At the DFT-r2SCAN level, V2Sn (space group Cmcm) (remark: doubtful: the cells may differ in a second way, such as a distortion that only some of them made, so their differences needn't come from the stated change) shows a heat of formation of -0.03 eV atom⁻¹.
At the DFT-HSE06 level, Ga4MoVZr (space group I-4m2, no. 119) shows a calculated band gap of 0.00 eV.
At the DFT-PBEsol level, Au8Cr (space group I4/mmm, no. 139) shows a calculated band gap of 0.00 eV.
At the DFT-HSE06 level, HgZn4SeTe4 (space group P1, no. 1) shows an a-axis length of 6.140 Å, a unit-cell parameter b of 7.500 Å, a c lattice constant of 7.515 Å, a crystal density of 6.049 g cm⁻³, an average nearest-neighbor distance ⟨dNN⟩ of 2.591 Å and a shortest Te–neighbor distance in the first coordination shell of 2.647 Å.